First-principles data

Compound & Symmetry & Case & Method & Remark & Result \\
\hline
freestanding (001)-oriented antipolar Pbca HfO2 thin film with a thickness of 2 cation layers & - & indexed on a 10.0 × 5.2 × 5.0 Å cell, bare & PBEsol on r2SCAN+rVV10 geometries & not checked against measurements; the film left that phase as it relaxed, and what it became depends on the search & excess energy per surface area (mean of both faces, relative to the crystal) 1.239 J/m²; energy relative to the bulk monoclinic (P21/c) phase 1048.3 meV per cation \\
a-In–Ga–Zn–O with cation ratio In:Ga:Zn = 2:1:3 & - & Zn atom (bonded to 4 O at 1.94 to 2.08 Å), defect-free, quenched sample 3 & LAK on r2SCAN geometries & such values missed their lab check; a learned potential made the glass & quadrupole coupling C_Q of ⁶⁷Zn 19.5 MHz \\
hydroxylated monoclinic ZrO2(-111), with 4.5 bridging OH per nm² & - & surface Zr atom (bonded to 6 O, and to O of the adsorbate; 1.6 Å below the adsorbate-free surface's top heavy atom) beside intact adsorbed CO2, coverage 0.75 per nm² & r2SCAN ΔSCF on r2SCAN+rVV10 geometries & its lab check passed, but had no case like this; a bond of the surface opens; less sure for a transition metal in a compound & core-level Zr 3d5/2 binding-energy shift (relative to the substrate's own line) 0.08 eV; initial-state part of the Zr 3d5/2 shift (relative to the substrate's own line) -0.07 eV; final-state (screening) part of the Zr 3d5/2 shift (relative to the substrate's own line) 0.15 eV \\
7.0 S-for-O substitutions per nm² on initially bare anatase TiO2(001) & - & 1.28 nm² cell & r2SCAN+rVV10 & from a provisional projection; the starting surface has a lower form & mean S-Ti ICOHP (added S bonded to 2 Ti) -4.52 eV; mean S-Ti bond order ICOBI (added S bonded to 2 Ti) 1.05 \\
macedonite (lead(II) titanate) & - & calcium-for-titanium substitution (Ca_Ti) & DFT-r2SCAN & - & Bader charge of the Ca atom (defect charge 0) 1.57 e; Bader charge of the Ca atom (defect charge -2) 1.54 e \\
amorphous Ga2O3 & - & O atom (bonded to 3 Ga at 1.90 to 2.04 Å), defect-free, quenched sample 8 & LAK on r2SCAN geometries & such values missed their lab check; a learned potential made the glass & quadrupole coupling C_Q of ¹⁷O -3.87 MHz \\
a-GaZnO (Ga:Zn = 1:2) & - & O atom (neighbours Zn at 1.93 Å (which has 4 O), Zn at 1.94 Å (4 O), Zn at 1.96 Å (4 O), Zn at 2.05 Å (5 O); 2.56 Å from the defect) at an O vacancy (charge 0; the missing O was bonded to 1 Ga and 3 Zn; nearest metals Ga at 1.4 Å, Zn at 1.6 Å, Zn at 2.2 Å, Zn at 2.3 Å and Zn at 3.2 Å), 1 eV broadening, energy scale calibrated to ZnO's measured peak & LAK with a full core hole on r2SCAN geometries & not checked against measurements; a learned potential made the glass & peak cross-section of the O K-edge absorption (1st of 2 peaks) 1.04 Mb; peak cross-section of the O K-edge absorption (2nd of 2 peaks) 0.48 Mb \\
water attack on the SiN_x model cluster Si(OH)3-NHSiH3 in the aqueous phase with rupture of the Si–N bond & - & 4 further explicit waters, in pure water, associative path & PBE0-D3(BJ)/SMD//B3LYP-D4 & this method missed its lab check; in ωB97M-V/SMD it lies below a neighboring minimum, so is no barrier from that side & Gibbs energy of the second transition state relative to the separated reactants (H transfer, 25 °C) 77.7 kJ/mol; Gibbs energy of the third transition state relative to the separated reactants (2 H transfers, 25 °C) 73.2 kJ/mol \\
divanadium nitride & P-31m & vacancy-mediated silver diffusion, on V's site, paired with a vacancy of V & RPBE on r2SCAN geometries & the same calculation in r2SCAN missed its lab check & activation energy of diffusion at a fixed vacancy concentration 2.24 eV \\
CH2N(CH2)CH2 adsorbed on Pt(111) & - & - & rev-vdW-DF2 & - & shortest bond from adsorbate C to surface Pt 2.11 Å; C-N bond length within the adsorbate 1.42 Å \\
adsorbate-free Au(111) surface & - & ordered monolayer of the phosphonic acid C6H2F5O3P (R-PO(OH)2 → RPO3H* + ½ H2, R = pentafluorophenyl), 3.92 molecules per nm², 2 per cell & rev-vdW-DF2 & this kind of calculation missed its lab check; without the herringbone reconstruction & monolayer thickness (from the uncoated surface's top atom to the molecules', not counting H) 8.6 Å \\
a-InGaO (In:Ga = 3:1) & - & defect-free & r2SCAN with semicore states & such values missed their lab check; a learned potential made the glass & mean size of the quadrupole coupling C_Q of ⁷¹Ga (highest of 8 quenched samples) 19.7 MHz; scatter (1σ) of the mean size of the quadrupole coupling C_Q of ⁷¹Ga (over 8 quenched samples) 1.4 MHz \\